{"compound": "reaction Al(CH3CH(CH2)CH3)3* → Al(CH3CH(CH2)CH3)2* + CH3CH(CH2)CH3* on Al-terminated RuAl(100) precovered with 1.9 acac per nm²", "system": "1.61 nm² cell, acac: acetylacetonate", "method": "r²SCAN+rVV10//rev-vdW-DF2", "remark": "the same calculation in rev-vdW-DF2 missed its lab check on clean surfaces' barriers; the barrier may be too high, as the path starts above the reactants' lowest state; the clean surface was searched harder than the layer; only an estimate, as no saddle converged; it binds differently on the clean surface", "energy of the transition state less that on the clean surface, both relative to the gas [eV]": 0.00}
{"compound": "Al3Hf", "space_group": "I4/mmm", "system": "freestanding 2.88-nm-thick (001)-oriented thin film, Al3Ti-type (D022), 13 atomic planes, Al-terminated top and bottom, 300 K, transport direction [110]", "method": "PBEsol on rescaled r²SCAN geometries", "remark": "not checked against measurements", "ballistic conductance per width [G₀/nm]": 14.5, "ballistic conductance per cross-sectional area [×10¹⁵ S/m²]": 0.390, "ratio to the bulk's ballistic conductance per area": 0.843, "ratio to the bulk's conductivity (at the same constant relaxation time)": 0.659}
{"compound": "uncoated rutile-phase TiO2(110)", "system": "ordered monolayer of the carboxylic acid C8H8O2 (R-COOH → RCOO* + H*, R = benzyl, H* on a surface anion), molecular coverage 5.23 nm⁻², 2 per periodic cell", "method": "BEEF-vdW on rev-vdW-DF2 geometries", "remark": "not checked against measurements; sensitive to the slab's thickness; not every molecule is bonded to the surface; protons moved, so the layer isn't quite the equation's product", "reaction energy per molecule (from the uncoated surface and the gas, negative if favourable) [eV]": -0.90}
{"compound": "HfOF2 in the amorphous phase", "system": "reaction HfH2* + F* + H2(g) → HfH3* + HF(g) at a top Hf atom (originally bonded to 6 F), 1.39 nm² supercell", "method": "ωB97M-V//r²SCAN+rVV10", "remark": "not checked against measurements; one site of one small amorphous model", "reaction energy of the ligand's uptake [eV]": 1.36}
{"compound": "layered hexagonal (held flat) AlN with Mg on 8.33% of the cation sites and Si on 8.33% of the cation sites", "system": "clamped to the wurtzite phase's (0001) plane at -1% biaxial strain, one quasi-random Al40Mg4Si4N48 cell", "method": "DFT-LDA", "remark": "not checked against measurements", "energy relative to the wurtzite film [meV per formula unit]": 468.1}
{"compound": "rutile GeO2", "space_group": "P42/mnm", "system": "Ag_Ge, spin state with total moment 2 μB for defect charge -1 and 1 μB for defect charge -2", "method": "DD-r²SCAN", "remark": "such barriers missed their lab check, and real ones can be far lower", "Marcus capture barrier (electron capture at charge -1) [eV]": 0.05, "classical capture barrier from the configuration-coordinate curves (hole capture at charge -2) [eV]": 2.08, "Marcus capture barrier (hole capture at charge -2) [eV]": 1.79}
{"compound": "reaction Si2H6* → 2 SiH3* on Rh(211) precovered with 1.7 hfac per nm²", "system": "1.78 nm² cell, hfac: hexafluoroacetylacetonate", "method": "harmonic transition-state theory on RPBE//rev-vdW-DF2", "remark": "the layer has a lower arrangement that the search missed; the layer rearranges into a higher form than its reference, and a lower one may exist; the search may have missed a lower arrangement of the layer; the path may rise further; only an estimate, as no saddle converged", "log10 of the reaction probability per collision from the gas (300 °C, if the layer doesn't block it)": -13.1}
{"compound": "amorphous In-Ga-Zn oxide (In:Ga:Zn = 3:2:1)", "system": "In atom (bonded to 5 O at 2.03 to 2.26 Å), defect-free, quenched sample 4", "method": "r2SCAN meta-GGA", "remark": "such values missed their lab check, which had only other elements; a learned potential made the glass", "quadrupole coupling C_Q of ¹¹⁵In [MHz]": 209, "field-gradient asymmetry η": 0.73}
{"compound": "ZnSe (F-43m) with I on 6.25% of the Se sites (1.4×10²¹ cm⁻³)", "system": "periodic array of neutral dopants, at the undoped r2SCAN lattice, no spin-orbit coupling", "method": "TASK on r²SCAN geometries", "remark": "the same calculation in HSE06 missed its lab check", "rise of the absorption edge (undoped host with as many electrons in rigid bands) [eV]": 1.339, "optical effective mass (undoped host with as many electrons in rigid bands) [m_e]": 0.431, "unscreened plasma energy (undoped host with as many electrons in rigid bands) [eV]": 2.10}
{"compound": "α-quartz SiO2", "space_group": "P3221", "system": "K_i–C_O complex, charge 0, spin 1/2, about C1 symmetry, nucleus: K with 8 O at 2.48 to 3.01 Å, part of the defect, 4.96 Å from the atom with the most spin", "method": "HSE06 hybrid DFT", "remark": "the isotropic part lacks core polarization", "principal ³⁹K hyperfine value (smallest in size) [MHz]": 0.01, "principal ³⁹K hyperfine value (middle in size) [MHz]": -0.07, "principal ³⁹K hyperfine value (largest in size) [MHz]": -0.07}
{"compound": "third transition state in the aqueous cleavage of the Si-O bond of Si(OH)2-O in the ring Si(OH)2O(SiH2O)3 (a cluster model of SiO2) by HF2⁻ with NH4⁺", "system": "3 further explicit waters, etchant at 1 mol/L, its parts already together, associative path; at this point: Si-O breaks", "method": "ωB97M-V/SMD//B3LYP-D4", "Si-O Wiberg bond order (bond to the leaving group)": 0.24, "intrinsic atomic orbital charge on the central Si [e]": 1.94, "intrinsic atomic orbital charge on the leaving O [e]": -0.88}
{"compound": "ScAl", "space_group": "Pm-3m", "system": "Be migration by the vacancy mechanism, on Al's site, paired with a vacancy of Al", "method": "optB86b-vdW on r²SCAN geometries", "remark": "not checked against measurements; the whole cell distorts, so it may depend on the cell's size; an upper bound; activation energies built on it missed their lab check", "migration barrier (in all three dimensions) [eV]": 2.50, "top of the highest hop in which the guest moves (above the lowest guest-vacancy pair) [eV]": 2.37}
{"compound": "Bi–K co-substituted BaTiO3 perovskite, 1 Bi + 1 K on Ba sites in a 8-f.u. cell", "system": "lowest-energy config. found, stress = 0, SG Cm, pseudocubic a ≤ b ≤ c", "method": "PBEsol on r²SCAN+rVV10 geometries", "remark": "this method missed its lab check; functionals give different space groups", "optical permittivity along a": 6.24, "optical permittivity along b": 6.24, "optical permittivity along c": 5.49}
{"compound": "amorphous In-Zn oxide (In:Zn = 2:1)", "system": "O atom (neighbours In at 2.14 Å (which has 5 O), In at 2.17 Å (6 O), In at 2.19 Å (5 O), In at 2.25 Å (5 O); 2.91 Å from the defect) at an O vacancy (charge +2; the missing O was bonded to 2 In and 2 Zn; nearest metals Zn at 2.0 Å, In at 2.2 Å, Zn at 2.3 Å, In at 2.4 Å and In at 3.6 Å), 1 eV broadening, energy scale calibrated to ZnO's measured peak", "method": "LAK with a full core hole on r²SCAN geometries", "remark": "such values missed their lab check; a learned potential made the glass; includes a lasting rearrangement of the glass", "onset of the O K-edge absorption (where the cross-section reaches 0.25 Mb) [eV]": 531.56, "centroid of the O K-edge absorption (over 528 to 548 eV) [eV]": 538.27, "peak energy of the O K-edge absorption (1st of 4 peaks) [eV]": 532.8, "peak energy of the O K-edge absorption (2nd of 4 peaks) [eV]": 536.5, "peak energy of the O K-edge absorption (3rd of 4 peaks) [eV]": 540.5, "peak energy of the O K-edge absorption (4th of 4 peaks) [eV]": 544.2}
{"compound": "HfN", "space_group": "Fm-3m", "system": "Pd_N", "method": "optB86b-vdW on r²SCAN geometries", "remark": "not checked against measurements", "solution energy (against bulk Pd and N2) [eV]": 6.45}
{"compound": "unimolecular decomposition Fe(NO)2⁻ → NO + Fe(NO)⁻ in vacuum", "method": "ωB97M-V//ωB97X-D3(BJ)", "remark": "not checked against measurements; spin-contaminated", "dissociation energy at 0 K [eV]": 2.69}